Computed values

cubic Y6In2O in #225, wavelength: 555, thickness: 200; PBEsol; colour coordinate b*: 8; C* value in CIELAB colour space: 8; solar-weighted absorptance of a planar surface: 43 %; luminous transmittance in daylight (200 nm film): 0.00 %; width of the spectral range with hyperbolic behavior: 0.00 eV; reflectance contrast between polarisations at 555 nm: 0 points